Computed values

[HSE06] orthorhombic GaAlNP in #31, N_i^{0} center, supercell of 32 atoms (remark: doubtful): total spin magnetic moment of the cell = 1 μB, largest single-site spin moment (m_max) = 0.160 μB
[r²SCAN+rVV10] triclinic Sn2Si5CGe6 in #1, Cu_i^{0} center, supercell of 28 atoms: total spin magnetic moment of the cell = 1 μB, largest single-site spin moment (m_max) = 0.114 μB
[r²SCAN+rVV10] rhombohedral LiInPb2O6 in #146, V_Pb^{0} center (site 2 of 2), supercell of 30 atoms: total spin magnetic moment of the cell = 4 μB, largest single-site spin moment (m_max) = 0.837 μB
[HSE06] cubic Tl2GeF6 in #225, O_F center, 1 out of 24: total spin magnetic moment of the cell = 1 μB, largest single-site spin moment (m_max) = 0.640 μB